Formula & Space group & System & Functional & Remark & Result \\
\hline
tetragonal HgZnTe$_{2}$ & P-4m2, tetragonal & - & r2SCAN+rVV10 & - & compression modulus 48 GPa \\
monoclinic Fe$_{5}$B$_{2}$(110) slab & C2/c, monoclinic & - & r2SCAN & - & surface formation energy 2.7 J m-2 \\
orthorhombic Y$_{2}$Te$_{3}$ & Fddd, orthorhombic & - & HSE06 & - & calculated lowest direct bandgap 1.17 eV \\
Y4Zr3O12 & P-1 & - & r2SCAN with the gap of HSE06, with independent particles & - & max. principal RI (λ = 450 nm) 2.06 \\
LuZnSn & P63/mmc & - & r2SCAN & - & r2SCAN product λ⟨ω²⟩ of EPC constant and mean square phonon frequency 28 meV²; ω$_{ln}$ 12.1 meV \\
cubic ZrTa$_{3}$N$_{4}$ & Pm-3m, cubic & - & PBEsol & - & magnetic moment per atom 0.0 μ_B/atom \\
tetragonal BaY$_{2}$PdO$_{5}$ & P4/mbm, tetragonal & - & an optimally tuned hybrid (PBE-based, with a spin-orbit correction) & - & calculated energy difference ΔE$_{g}$ between the smallest direct and fundamental band gaps using the optimally tuned (OT) hybrid 0.15 eV \\
beta-AgAlO$_{2}$ & - & - & HSE06 & - & calculated lowest direct bandgap 2.64 eV \\
triclinic BaSc$_{2}$(TeO$_{3}$)$_{4}$ & P-1, triclinic & - & r2SCANh & without LO-TO splitting & maximum zone-center phonon frequency (no LO-TO splitting) 838 cm⁻¹ \\
monoclinic CuGaTeS & Cc, monoclinic & - & Boltzmann equation in r2SCAN & - & off-diagonal share of the lattice thermal conductivity at 300 K from r2SCAN Boltzmann transport 0.96 %; κ$_{L}$,max/κ$_{L}$,min at 300 K (r2SCAN, BTE) 1.27; r2SCAN BTE phonon thermal conductivity κ$_{ph}$ in the direction of poorest heat conduction at 300 K 7.06 W m-1 K-1; mean phonon Γ/ω at 300 K (r2SCAN BTE) 1.85 %; average lattice thermal conductivity at 300 K (r2SCAN) 8.02 W m-1 K-1 \\
laitakarite (Bi$_{4}$Se$_{2}$S) & - & - & r2SCAN+D4 & - & formation energy from the elements -0.3 eV atom⁻¹ \\
MgGa2GeN4 & Pmn21 & (210) surface & r2SCAN & - & surface formation energy 1.9 J m-2 \\